Calculated properties

compound & symmetry & system & functional & lowest optical phonon at the zone centre (negative if imaginary) [cm⁻¹] & mean lattice thermal conductivity at 300 K [W/(m K)] & lattice thermal conductivity across the c axis at 300 K [W/(m K)] & lattice thermal conductivity along the c axis at 300 K [W/(m K)] & mean lattice thermal conductivity at 300 K with a single isotope of each element [W/(m K)] \\
\hline
Al4AsSb3 & P-4m2 & -2% axial strain in the [100] direction & DFT-PBEsol & 53.37 & 25.75 & 27.39 & 22.49 & 26.14 \\